Computed values

[r²SCAN+rVV10] otherwise H-terminated 4H-SiC(11-20), reaction CH3* + H* → CH2* + H2(g) (elimination from an adsorbed fragment; the group's H leaves with the other site's H) at two bonded surface atoms (Si-CH3 and C-H), A_cell = 1.07 nm²: hydrogen-hydrogen distance at the transition state for the bond the reaction forms = 0.82 Å, transition-state C-H bond length, shorter of the two bonds broken = 1.89 Å, interatomic C-H distance at the TS for the longer of two bonds that break = 1.91 Å, lower bound on the imaginary frequency of the transition state = 916 1/cm